Computed values

RPA (VASP, free layers: 2, layers: 4) run on O/Ir(111) finished: incremental adsorption energy of O from 1/2 to 1 ML coverage = -0.375 eV